r²SCAN+rVV10 predicts that As1 Ba4 Br1 S2 [#10] has a field gradient Vzz (As) of 2.54 ×10²¹ V/m², a field gradient's asymmetry (As) of 0.39, a quadrupole coupling size (As) of 19.1 MHz, a highest NQR line (As) of 9.78 MHz, a field gradient Vzz (Br) of -4.07 ×10²¹ V/m² and a field gradient's asymmetry (Br) of 0.14.
r²SCAN+rVV10 predicts that C12H11Cl2HgNOS [#2] has a field gradient Vzz (N) of 4.03 ×10²¹ V/m², a field gradient's asymmetry (N) of 0.62, a quadrupole coupling size (N) of 1.99 MHz, a highest NQR line (N) of 1.80 MHz, a field gradient Vzz (O) of 25.2 ×10²¹ V/m² and a field gradient's asymmetry (O) of 0.46.